First-principles data

We ran r2SCAN on the neutral V_In defect (next to 6 As and 2 In) in As6GaIn5 in Amm2 (24-atom cell) and found that its near-Fermi-level density of states (DOS, window half-width ≈ 0.4 eV) is 0.294 states/eV per atom.

We ran PBEsol on Al2AsEuGa in P3m1 and found that its unit-cell edge length a is 4.226 Å, its unit cell dimension c is 6.975 Å, its crystal density is 5.396 g/cm³, its mean nearest-neighbour distance is 2.625 Å and its shortest interatomic distance d_min is 2.499 Å.

We ran PBE on Cl substituting for S in marcasite FeS2 in Pnnm (1 in 16) and found that its unit-cell edge length a is 4.491 Å, its b-axis length is 5.436 Å, its unit cell dimension c is 3.394 Å, its mean dopant-site bond length (CN = 4) is 2.375 Å and its change in average atomic volume is 1.813 %.

We ran PBEsol on Al2InSbSr in P3m1 and found that its unit-cell edge length a is 4.515 Å, its unit cell dimension c is 7.799 Å, its crystal density is 4.562 g/cm³, its mean nearest-neighbour distance is 2.826 Å and its shortest interatomic distance d_min is 2.675 Å.

We ran HSE06@PBE on the Ag_Li defect in Br2Li4S2Sr in P4/mmm (1 in 16) and found that its computed widest band gap in the vicinity of the Fermi level is 3.804 eV and its computed energy gap between occupied and unoccupied states is 3.804 eV.

When the (100) Hg2MgS2Se surface in I-4m2 (6.3 Å film) is calculated with PW91, the ionization potential is 5.4 eV.

We ran PBEsol on the Sb_Si defect (site 1 of 4) in C5GeSi4Sn2 in Cm (1 in 12) and found that its ΔE_sub is 3.2 eV.

When the (100) surface of InAl2SbAs2 in Imm2 (8.4 Å film) is calculated with MACE-MPA-0+D3(BJ) (machine-learned potential), the surface energy σ is 0.7 J m-2.

When Al2InN4Sc in P2/m is calculated with PBE (remark: doubtful), the directional harmonic mean hole mass ⟨1/m_h*⟩⁻¹ is 0.558 m0.

When the (010) IrNiSi2 surface in Pmc21 (12.0 Å film) is calculated with PBE, the mean nearest-neighbour distance is 2.329 Å, the film thickness measured between the outermost atomic centers is 10.81 Å and the shortest interatomic distance d_min is 2.313 Å.

When the neutral V_Se defect in MoOSe in P213 (24-atom cell) is calculated with r2SCAN+rVV10 (remark: doubtful: the average over energy may be far from the value at the Fermi level itself, and can even change the other way), the near-Fermi-level density of states (DOS, window half-width ≈ 0.4 eV) is 0.599 states/eV per atom.

We ran HSE06 on a neutral Se vacancy (site 3 of 3) in In2Ga2SSe3 in P3m1 (32-atom cell) and found that its computed energy gap between occupied and unoccupied states is 0.501 eV.